Simulation summary

DFT-r2SCAN run on amorphous oxide of Ga and Zn in the atomic ratio 1:1, Zn atom (bonded to 4 O; 3.84 Å from the defect) at an O vacancy (charge 0; the missing O was bonded to 3 Ga; nearest metals Ga at 1.5 Å, Ga at 1.9 Å, Ga at 2.1 Å, Zn at 3.2 Å and Zn at 3.6 Å) (remark: not checked against measurements; a learned potential made the glass; includes a lasting rearrangement of the glass; with the core hole its sign may differ) finished: initial-state chemical shift of the Zn 1s binding energy from its mean in the defect-free film = -0.16 eV, initial-state Zn 1s core-level binding energy shift relative to the same atom in the defect-free structure = -0.05 eV
DFT-r2SCAN run on a-InGaZnO (In:Ga:Zn = 2:1:3), Zn atom (bonded to 4 O; 3.07 Å from the defect) at an O vacancy (charge 0; the missing O was bonded to 1 Ga and 2 Zn; nearest metals Ga at 1.4 Å, Zn at 1.5 Å, Zn at 2.1 Å, Zn at 3.1 Å and In at 3.5 Å) (remark: not checked against measurements; a learned potential made the glass; with the core hole its sign may differ) finished: initial-state chemical shift of the Zn 1s binding energy from its mean in the defect-free film = 0.33 eV, initial-state Zn 1s core-level binding energy shift relative to the same atom in the defect-free structure = 0.11 eV
DFT-r2SCAN run on a-InGaZnO (In:Ga:Zn = 1:1:4), Zn atom (bonded to 4 O; 3.98 Å from the defect) at an O vacancy (charge 0; the missing O was bonded to 4 Zn; nearest metals Zn at 1.6 Å, Zn at 1.9 Å, Zn at 1.9 Å, Zn at 3.0 Å and In at 3.6 Å) (remark: not checked against measurements; a learned potential made the glass; with the core hole its sign may differ) finished: initial-state chemical shift of the Zn 1s binding energy from its mean in the defect-free film = 0.12 eV, initial-state Zn 1s core-level binding energy shift relative to the same atom in the defect-free structure = 0.07 eV
DFT-r2SCAN run on amorphous Ga-Zn oxide (Ga:Zn = 1:5), Zn atom (bonded to 4 O; 3.00 Å from the defect) at an O vacancy with one H 2.1 Å away (charge -1; as H on metal; the missing O was bonded to 1 Ga and 2 Zn; the metals nearest to the vacant site are Ga at 1.4 Å, Zn at 1.7 Å, Zn at 1.7 Å, Zn at 2.9 Å and Ga at 3.2 Å) (remark: not checked against measurements; a learned potential made the glass; metals trap two of the electrons, and in HSE06 such forms are almost never as stable as charge +1; without the cell's charged background, about 0.2 eV higher per unit of positive charge; with the core hole its sign may differ) finished: initial-state chemical shift of the Zn 1s binding energy from its mean in the defect-free film = -0.19 eV, initial-state Zn 1s core-level binding energy shift relative to the same atom in the defect-free structure = -0.22 eV